Calculated properties

Crystal & System & Method & Remark & Transition level above valence band of 4H-SiC (+2/+1) [eV] \\
\hline
a regular C-C bond near the interface of SiO2 on the polar faces of 4H-SiC (model 4) & 1.1 Å into the 4H-SiC from interface 1, the Si face, (0001), of 4H-SiC against SiO2, at a site bonded to 1 C + 3 Si & TASK & one site in one model; a metastable level in HSE06; the defect moves or rebonds away from this site; the same calculation in HSE06 missed its lab check & 0.76 \\